DFT results

| compound | symmetry | system | functional | result |
|---|---|---|---|---|
| Co2HfGa2 | I4/mmm | on the lattice of Co2HfSi2 | DFT-PBEsol | electronic density of states near the Fermi level (within about 0.2 eV) 0.561 states/eV per atom |
| Ga2AlPAs2 | Pm | +2% biaxial strain in the (001) plane | DFT-PBEsol | maximum first-shell Al–neighbour separation r_max 2.466 Å; relative change in the (001) interplanar spacing -0.966 % |
| Zn2GaSi | Fm-3m | at 12 GPa | DFT-PBE | volume per atom 14.6 Å³/atom |
| Ti₅Zr | P6̄m2 | at 20 GPa | WC | volume per atom 15.4 Å³/atom |